Task: estimate the DFT-r2SCAN result for Ag3 Au1 La2 [Pmm2].
Answer: width of hyperbolic range 0.00 eV and mean interband ε2 from 800 to 2500 nm 39

Q: What does DFT-r2SCAN give for Ga1 Pd1 Y1 [P$\bar{6}$2m]?
A: The width of hyperbolic range is 0.00 eV and the mean interband ε2 from 800 to 2500 nm is 28.

Task: estimate the DFT-r2SCAN result for La3Cu3Zn8 [Immm].
Answer: width of hyperbolic range 0.00 eV and mean interband ε2 from 800 to 2500 nm 54

Q: What does DFT-r2SCAN give for Ag3 Al5 [C2/m]?
A: The width of hyperbolic range is 0.00 eV and the mean interband ε2 from 800 to 2500 nm is 71.

Q: What does DFT-r2SCAN give for Fe4 Ni3 Si1 [Immm]?
A: The width of hyperbolic range is 0.00 eV and the mean interband ε2 from 800 to 2500 nm is 37.

Task: estimate the DFT-r2SCAN result for ScGa4 [Imma].
Answer: width of hyperbolic range 0.00 eV and mean interband ε2 from 800 to 2500 nm 75

Q: What does DFT-r2SCAN give for Ag3 Ba1 Zn1 [P6$_3$/mmc]?
A: The width of hyperbolic range is 0.00 eV and the mean interband ε2 from 800 to 2500 nm is 31.

Task: estimate the DFT-r2SCAN result for PtAuZn2 [I4/mmm].
Answer: width of hyperbolic range 0.00 eV and mean interband ε2 from 800 to 2500 nm 18

Q: What does DFT-r2SCAN give for Al3 Au2 La1 [P6/mmm]?
A: The width of hyperbolic range is 0.00 eV and the mean interband ε2 from 800 to 2500 nm is 33.

Q: What does DFT-r2SCAN give for PrPtAl [Pnma]?
A: The width of hyperbolic range is 0.00 eV and the mean interband ε2 from 800 to 2500 nm is 47.

Q: What does DFT-r2SCAN give for Ag4 La2 Mg3 [Cmce]?
A: The width of hyperbolic range is 0.00 eV and the mean interband ε2 from 800 to 2500 nm is 51.

Task: estimate the DFT-r2SCAN result for Fe1 Pd1 Si1 [P4/nmm].
Answer: width of hyperbolic range 0.00 eV and mean interband ε2 from 800 to 2500 nm 39

Q: What does DFT-r2SCAN give for Mg2 Rh5 Si2 Sn1 [P4/mbm]?
A: The width of hyperbolic range is 0.00 eV and the mean interband ε2 from 800 to 2500 nm is 34.

Task: estimate the DFT-r2SCAN result for In12GaSn3 [P4/mmm].
Answer: width of hyperbolic range 0.00 eV and mean interband ε2 from 800 to 2500 nm 59

Q: What does DFT-r2SCAN give for Zr3AgN [Cmcm]?
A: The width of hyperbolic range is 0.00 eV and the mean interband ε2 from 800 to 2500 nm is 29.

Task: estimate the DFT-r2SCAN result for Ag1 Ga4 Y2 Zn3 [P$\bar{4}$m2].
Answer: width of hyperbolic range 0.00 eV and mean interband ε2 from 800 to 2500 nm 33

Q: What does DFT-r2SCAN give for Ca2 Ni2 Zn3 [C2/m]?
A: The width of hyperbolic range is 0.00 eV and the mean interband ε2 from 800 to 2500 nm is 36.

Q: What does DFT-r2SCAN give for Ga2 La8 Mg1 [Immm]?
A: The width of hyperbolic range is 0.00 eV and the mean interband ε2 from 800 to 2500 nm is 54.

Task: estimate the r2SCAN+rVV10 result for C1 La8 S3 Se4 [R$\bar{3}$m].
Answer: width of hyperbolic range 0.00 eV and mean interband ε2 from 800 to 2500 nm 20

Task: estimate the DFT-r2SCAN result for As2 Cu1 Sr1 [P4/nmm].
Answer: width of hyperbolic range 1.39 eV and mean interband ε2 from 800 to 2500 nm 15

Task: estimate the DFT-r2SCAN result for Bi1 Ni2 S1 [I$\bar{4}$2d].
Answer: width of hyperbolic range 0.00 eV and mean interband ε2 from 800 to 2500 nm 40

Task: estimate the DFT-r2SCAN result for RhPt3Sn4 [P2/m].
Answer: width of hyperbolic range 0.21 eV and mean interband ε2 from 800 to 2500 nm 16

Task: estimate the DFT-r2SCAN result for C1 N4 Zr5 [R$\bar{3}$m].
Answer: width of hyperbolic range 0.00 eV and mean interband ε2 from 800 to 2500 nm 9.4

Task: estimate the DFT-r2SCAN result for Ga1 Mn1 Mo2 N1 [P4/mmm].
Answer: width of hyperbolic range 0.00 eV and mean interband ε2 from 800 to 2500 nm 36

Task: estimate the DFT-r2SCAN result for Ca2 Rh1 [C2/m].
Answer: width of hyperbolic range 0.00 eV and mean interband ε2 from 800 to 2500 nm 22

Q: What does DFT-r2SCAN give for Mo3 Ti1 [Immm]?
A: The width of hyperbolic range is 0.00 eV and the mean interband ε2 from 800 to 2500 nm is 55.

Q: What does DFT-r2SCAN give for Mo2 Nb1 V2 [R$\bar{3}$m]?
A: The width of hyperbolic range is 0.00 eV and the mean interband ε2 from 800 to 2500 nm is 65.

Task: estimate the DFT-r2SCAN result for Ag1 Ba2 Pt3 Zn4 [P$\bar{4}$m2].
Answer: width of hyperbolic range 0.00 eV and mean interband ε2 from 800 to 2500 nm 36

Task: estimate the DFT-r2SCAN result for Ba1 In1 Zn1 [P$\bar{6}$m2].
Answer: width of hyperbolic range 0.13 eV and mean interband ε2 from 800 to 2500 nm 31

Task: estimate the DFT-r2SCAN result for Ir2ZnIn2 [C2/c].
Answer: width of hyperbolic range 0.00 eV and mean interband ε2 from 800 to 2500 nm 36

Task: estimate the DFT-r2SCAN result for La2 Pd4 Sc1 Si3 [P$\bar{4}$m2].
Answer: width of hyperbolic range 0.00 eV and mean interband ε2 from 800 to 2500 nm 33

Q: What does DFT-r2SCAN give for NbAg2Zn3 [P4/mmm]?
A: The width of hyperbolic range is 0.00 eV and the mean interband ε2 from 800 to 2500 nm is 35.